DFT results

A 2D slab of InSeF in C2/m (thickness 1 layer) was studied in HSE06+D3, where its calculated smallest direct gap equals 2.952 eV.
Within r²SCAN, the (11-20) surface of V2Mn3CoSi2 in R3m (3.9 Å film) (remark: doubtful) is found to have a density of states within about 0.2 eV of the Fermi level of 0.579 states/eV per atom, a spin polarisation near the Fermi level of -13.80 % and a largest spin moment on one atom of 3.147 μB.
The neutral point defect V_Zr (site 2 of 2) in Zr2Ti2CrN5 in R3m (40-atom simulation cell, with respect to the elemental phases) was studied in r²SCAN, where its defect formation energy equals 2.5 eV.
SrAg4 in I4/mmm was studied in GGA-PBEsol (remark: without LO-TO splitting), where its top optical phonon equals 181 cm⁻¹.
Within SevenNet-0+D3(BJ) (machine-learned potential), the point defect Pb_Nb in fergusonite yttrium niobate in C2/c (1/4 substitution) is found to have a substitution energy of 7.6 eV.
The (100) face of GaAl4N2P3 in I-4m2 (7.2 Å thin film) was studied in HSE06, where its electron affinity equals 3.9 eV.
The (110) surface of NaBaHgBi in F-43m (14.1 Å film) was studied in GGA-PBEsol, where its surface energy equals 0.4 J/m².
The neutral point defect V_P (10-fold site) in Ni12P5 in P-1 (P-rich limit, 34-atom supercell) was studied in LDA (remark: doubtful: it includes the strain energy of another functional's geometry), where its defect formation energy equals 3.0 eV.
Within LDA, the (010) face of PdIrTe3 in Cmc21 (10.4 Å thin film) is found to have a work function of 5.0 eV.
Sr6Au9Ag3Al10Cd2 in P1 (middle pair) was studied in r²SCAN+SOC, where its density of states within about 0.4 eV of the Fermi level equals 0.451 states/eV per atom.
Within TM, Au2Sb in P63/mmc is found to have a density of states within about 0.2 eV of the Fermi level of 0.348 states/eV per atom.
Mn2CoZn in F-43m was studied in MACE-MPA-0 (machine-learned potential) (remark: without LO-TO splitting), where its top optical phonon equals 234 cm⁻¹.